Computed values

Within LDA, a substitutional chromium impurity at the platinum site in lithium hexahydridoplatinate(IV) [No. 225] (sublattice concentration 1/8) (remark: doubtful: the moment doesn't fit the electron count, so bands are partly filled on this k-mesh) is found to have a total magnetization of the cell of 2.786 Bohr magnetons and a maximum local spin moment of 2.162 Bohr magnetons.
A substitutional oxygen impurity at the fluorine site in lithium hexafluoroniobate [No. 148] (16.7% O substitution) was studied in TPSS, where its total magnetization of the cell equals 1 Bohr magnetons and its maximum local spin moment equals 0.726 Bohr magnetons.
A substitutional cobalt impurity at the chromium site in CrHf<sub>2</sub>N<sub>3</sub> [No. 164] (sublattice concentration 1/8) was studied in r2SCAN (remark: doubtful), where its total magnetization of the cell equals 17.28 Bohr magnetons.
A substitutional cadmium impurity at the vanadium site (site 1 of 2) in MnO<sub>6</sub>V<sub>2</sub>Zr [No. 146] (sublattice concentration 1/8) was studied in AM05, where its total magnetization of the cell equals 7 Bohr magnetons and its maximum local spin moment equals 4.401 Bohr magnetons.
Within SOGGA, a neutral oxygen-site vacancy in iron(III) oxide bromide [No. 13] (supercell of 24 atoms) (remark: doubtful) is found to have a total magnetization of the cell of 0.298 Bohr magnetons and a maximum local spin moment of 3.646 Bohr magnetons.
Within LDA, a substitutional sulfur impurity at the fluorine site (site 1 of 2) in Ba<sub>2</sub>CdF<sub>2</sub>Se<sub>2</sub> [No. 115] (sublattice concentration 1/8) is found to have a total magnetization of the cell of 0.913 Bohr magnetons and a maximum local spin moment of 0.237 Bohr magnetons.
Within r2SCAN, a substitutional copper impurity at the zinc site in La<sub>2</sub>O<sub>6</sub>VZn [No. 148] (sublattice concentration 1/4) is found to have a total magnetization of the cell of 3 Bohr magnetons and a maximum local spin moment of 0.742 Bohr magnetons.
A substitutional mercury impurity at the indium site in AlGaInN<sub>3</sub> [No. 9] (sublattice concentration 1/6) was studied in r²SCAN+D4, where its total magnetization of the cell equals 1 Bohr magnetons and its maximum local spin moment equals 0.468 Bohr magnetons.
A substitutional cobalt impurity at the copper site (site 2 of 2) in BaCu<sub>3</sub>O<sub>4</sub> [No. 65] (sublattice concentration 1/12) was studied in vdW-DF2 (remark: doubtful: the moment doesn't fit the electron count, so bands are partly filled on this k-mesh), where its total magnetization of the cell equals 4.358 Bohr magnetons and its maximum local spin moment equals 1.430 Bohr magnetons.
A neutral H interstitial in La2NiZnO6 [C2/m] (40-atom cell) was studied in PBEsol (remark: doubtful: the moment doesn't fit the electron count, so bands are partly filled on this k-mesh), where its total magnetization of the cell equals 0.794 Bohr magnetons and its maximum local spin moment equals 0.232 Bohr magnetons.
A neutral potassium self-interstitial in AlKS<sub>2</sub> [No. 5] (supercell of 32 atoms) was studied in B1WC (remark: doubtful), where its total magnetization of the cell equals 1 Bohr magnetons.
Within TM, In substituting for Mg in MgAl2GeO6 [C2/c] (1 in 4) is found to have a total magnetization of the cell of 0.926 Bohr magnetons and a maximum local spin moment of 0.381 Bohr magnetons.